1. Sr2PbZrO6 (#225): DFT (r2SCAN) (remark: doubtful: it includes the strain energy of another functional's geometry) formation enthalpy -2.73 eV atom⁻¹